Calculated properties

Formula & System & Functional & Remark & Result \\
\hline
the gas-phase reaction cyclo[C(C(CH2)(CH3))CHCHC(CH3)CHCH] → cyclo[C(C(CH2)(CH3))CHCHC(CH2)CHCH] + H & - & rev-vdW-DF2//PBE0-D3(BJ) & not checked against measurements & reaction enthalpy at 298 K 360.0 kJ mol⁻¹ \\
the gas-phase reaction Al(CH3)2I → Al(CH3) + CH3I & - & rev-vdW-DF2//PBE0-D3(BJ) & not checked against measurements & reaction enthalpy at 298 K 293.6 kJ mol⁻¹ \\
gas-phase reaction Co(MeCp)2 + H2 → Co(MeCp)H + MeCpH & - & r2SCAN-D4//PBE0-D3(BJ) & not checked against measurements; a ground state's spin is unsure & reaction enthalpy at 298 K 200.2 kJ mol⁻¹ \\
gas-phase protolysis Rh(acac)(cod) + HCOOH → Rh(HCOO)(cod) + Hacac & Hacac: acetylacetone (enol), acac: acetylacetonate, cod: 1,5-cyclooctadiene & PW6B95-D3(BJ)//ωB97X-D3(BJ) & the same calculation in ωB97M-V missed its lab check on transition metals' reaction enthalpies & enthalpy of reaction at 298 K 37.9 kJ mol⁻¹ \\